* diffusion of subsurface H toward the Co/Si-terminated CoSi2(110) surface, 1.2 H/nm², most stable site at 2.15–4.3 Å depth → most stable site at depth ≤ 2.15 Å: r2SCAN+rVV10 on rescaled rev-vdW-DF2 geometries (remark: not checked against measurements; not the effective barrier, as the route passes a lower minimum that would trap the atom) saddle-point energy relative to the initial site, ZPE not included 0.21 eV